DFT results

r2SCAN+rVV10 predicts that tetragonal V<sub>4</sub>SiAs<sub>4</sub> (P4/mcc, No. 124) has an average volume per atom of 15.9 Å³ per atom.

r2SCAN+rVV10 predicts that CuAu5Se3 (Pnma) has an average volume per atom of 21.3 Å³ per atom.

r2SCAN+rVV10 gives orthorhombic ZnNiSb<sub>2</sub>S<sub>5</sub> (Pbcm, No. 57) an average volume per atom of 20.2 Å³ per atom.

r2SCAN+rVV10 gives orthorhombic Ru<sub>3</sub>Te<sub>5</sub> (Pmn2<sub>1</sub>, No. 31) an average volume per atom of 22.2 Å³ per atom.